| Compound | Space group | Method | Remark | Result |
|---|---|---|---|---|
| monoclinic Rb2HfCl4Br2 | C2/m | DFT-LDA | doubtful | electron band mass 1.00 m_e |
| tetragonal Ti6TlInN2 | P4/mmm | vdW-DF2 | - | volume per atom 16 Å3/atom |